r²SCAN with spin–orbit coupling gives valence-band holes in cassiterite (SnO₂) a largest ratio of power factor to scattering time at 300 K of 4.8 ×10¹⁰ W/(m K² s), a largest ratio of power factor to scattering time at 600 K of 13 ×10¹⁰ W/(m K² s) and a largest ratio of power factor to scattering time at 900 K of 26 ×10¹⁰ W/(m K² s).